Relaxed structures from a DFT study of Mg on B's site next to a vacancy of N in BN (F-43m)

They can include metastable forms, forms that only their symmetry keeps from distorting, and reference structures, such as a clean host or a free molecule. Many lattices were held, and may come from another functional. Learned potentials proposed many of the starting structures, and made any amorphous part.

A supercell with the defect (107 B, 1 Mg and 107 N atoms, charge +1, net moment 1 μB), relaxed in HSE06:
215
Lattice="0 10.8294 0 -10.8294 0 0 0 0 10.8294" pbc="T T T"
B -3.607 0.003 0.003
B -9.021 1.838 0.041
B -5.41 1.806 -0.001
B -7.21 3.621 0.006
B -0.003 3.607 0.003
B -9.023 5.406 0.004
B -5.411 5.411 0.004
B -1.805 5.41 -0.001
B -7.191 7.191 0.019
B -3.62 7.21 0.006
B -5.405 9.024 0.004
B -1.837 9.021 0.041
B -8.856 8.856 0.153
N -6.321 0.9 0.899
N -2.704 0.896 0.896
N -8.095 2.733 0.904
N -4.512 2.706 0.9
N -0.896 2.704 0.896
N -9.924 4.515 0.904
N -6.31 4.516 0.903
N -2.706 4.512 0.9
N -8.117 6.313 0.908
N -4.516 6.31 0.903
N -0.899 6.321 0.899
N -9.926 8.127 0.893
N -6.313 8.117 0.908
N -2.733 8.095 0.904
N -8.127 9.926 0.893
N -4.515 9.924 0.904
N -9.816 0.992 0.992
N -0.992 9.817 0.992
B -9.021 0.042 1.837
B -5.41 0 1.805
B -10.806 1.803 1.803
B -7.212 1.812 1.812
B -3.601 1.799 1.799
B -9.019 3.615 1.814
B -5.408 3.608 1.806
B -1.799 3.601 1.799
B -7.21 5.407 1.814
B -3.608 5.409 1.806
B 0 5.41 1.805
B -9.007 7.194 1.834
B -5.407 7.21 1.814
B -1.812 7.212 1.812
B -7.194 9.008 1.834
B -3.615 9.019 1.814
B -0.042 9.021 1.837
B -1.803 10.806 1.803
N -8.095 0.904 2.733
N -4.512 0.901 2.706
N -0.896 0.896 2.704
N -9.921 2.726 2.726
N -6.31 2.71 2.709
N -2.704 2.704 2.703
N -8.116 4.517 2.713
N -4.51 4.51 2.707
N -0.9 4.512 2.706
N -9.925 6.315 2.711
N -6.315 6.316 2.712
N -2.71 6.311 2.709
N -8.119 8.119 2.713
N -4.517 8.116 2.713
N -0.904 8.095 2.733
N -9.928 9.929 2.713
N -6.315 9.925 2.711
N -2.726 9.921 2.726
B -7.21 0.006 3.62
B -0.003 0.003 3.606
B -9.019 1.814 3.615
B -5.408 1.806 3.608
B -1.799 1.799 3.601
B -10.825 3.613 3.612
B -7.214 3.612 3.612
B -3.606 3.606 3.605
B -9.02 5.412 3.616
B -5.411 5.411 3.612
B -1.806 5.409 3.608
B -7.214 7.215 3.62
B -3.612 7.214 3.612
B -0.006 7.21 3.62
B -9.029 9.03 3.613
B -5.412 9.021 3.616
B -1.814 9.019 3.615
B -3.612 10.825 3.612
N -9.924 0.904 4.514
N -6.31 0.904 4.516
N -2.706 0.901 4.512
N -8.116 2.714 4.516
N -4.51 2.708 4.51
N -0.9 2.706 4.512
N -9.925 4.518 4.517
N -6.315 4.515 4.514
N -2.708 4.51 4.51
N -8.122 6.32 4.517
N -4.514 6.316 4.514
N -0.904 6.31 4.516
N -9.927 8.121 4.515
N -6.319 8.122 4.517
N -2.713 8.116 4.516
N -8.12 9.928 4.515
N -4.517 9.925 4.517
N -0.904 9.924 4.514
B -9.023 0.004 5.405
B -5.411 0.004 5.41
B -1.806 0 5.41
B -7.21 1.815 5.407
B -3.608 1.806 5.408
B 0 1.806 5.41
B -9.02 3.617 5.412
B -5.411 3.612 5.411
B -1.806 3.608 5.408
B -7.218 5.417 5.416
B -3.612 5.411 5.411
B -0.004 5.411 5.41
B -9.026 7.221 5.414
B -5.416 7.218 5.416
B -1.814 7.21 5.407
B -7.221 9.026 5.414
B -3.616 9.02 5.412
B -0.004 9.023 5.405
N -8.117 0.908 6.313
N -4.516 0.904 6.309
N -0.899 0.9 6.32
N -9.925 2.711 6.315
N -6.315 2.713 6.315
N -2.71 2.71 6.31
N -8.122 4.518 6.319
N -4.514 4.515 6.315
N -0.904 4.516 6.309
N -9.928 6.317 6.316
N -6.321 6.321 6.32
N -2.712 6.316 6.315
N -8.127 8.127 6.323
N -4.517 8.122 6.319
N -0.908 8.117 6.313
N -9.927 9.927 6.314
N -6.317 9.928 6.316
N -2.711 9.925 6.315
B -7.191 0.019 7.19
B -3.62 0.006 7.21
B -9.007 1.834 7.194
B -5.407 1.815 7.21
B -1.812 1.812 7.212
B -7.214 3.62 7.214
B -3.612 3.612 7.214
B -0.006 3.621 7.21
B -9.026 5.414 7.221
B -5.416 5.417 7.218
B -1.814 5.407 7.21
B -7.221 7.222 7.221
B -3.62 7.215 7.214
B -0.019 7.191 7.19
B -9.03 9.031 7.203
B -5.414 9.026 7.221
B -1.834 9.008 7.194
B -10.825 10.825 7.204
N -9.926 0.894 8.127
N -6.313 0.908 8.117
N -2.733 0.904 8.095
N -8.119 2.713 8.119
N -4.517 2.714 8.116
N -0.904 2.733 8.095
N -9.927 4.516 8.12
N -6.319 4.518 8.121
N -2.713 4.517 8.116
N -8.127 6.324 8.126
N -4.517 6.32 8.121
N -0.908 6.313 8.117
N -9.928 8.123 8.123
N -6.323 8.127 8.126
N -2.713 8.119 8.119
N -8.123 9.929 8.123
N -4.515 9.928 8.12
N -0.894 9.926 8.127
B -8.856 0.154 8.856
B -0.154 8.856 8.856
B -5.405 0.005 9.023
B -1.837 0.042 9.021
B -7.194 1.834 9.007
B -3.615 1.814 9.019
B -0.042 1.838 9.021
B -9.029 3.613 9.029
B -5.412 3.617 9.02
B -1.814 3.615 9.019
B -7.221 5.414 9.026
B -3.616 5.412 9.02
B -0.004 5.406 9.023
B -9.03 7.203 9.03
B -5.414 7.221 9.026
B -1.834 7.194 9.007
B -7.203 9.031 9.03
B -3.613 9.03 9.029
N -0.992 0.992 9.816
N -8.127 0.894 9.925
N -4.515 0.904 9.924
N -9.928 2.713 9.928
N -6.315 2.711 9.925
N -2.726 2.726 9.921
N -8.12 4.516 9.927
N -4.517 4.518 9.925
N -0.904 4.515 9.924
N -9.927 6.315 9.926
N -6.317 6.317 9.928
N -2.711 6.315 9.925
N -8.123 8.123 9.928
N -4.516 8.121 9.927
N -0.894 8.127 9.925
N -6.315 9.927 9.926
N -2.713 9.929 9.928
Mg -10.584 10.584 10.584
B -1.803 1.803 10.806
B -3.613 3.613 10.825
B -10.825 7.204 10.825
B -7.204 10.825 10.825
